We ran r2SCAN on HSE06 geometries on a Ru substitutional (Ru_C) in cubic diamond (carbon) (charge -1, spin 1/2, about C3v symmetry, nucleus: Ru with 12 C at 1.81 to 2.58 Å, part of the defect and with the most spin) (remark: transition-metal guests' couplings missed their lab check; the orbital term is left out, and may be large) and found that its ¹⁰¹Ru isotropic hyperfine constant is -0.63 MHz and its ¹⁰¹Ru anisotropic hyperfine constant b (A∥ = a + 2b) is -43.7 MHz.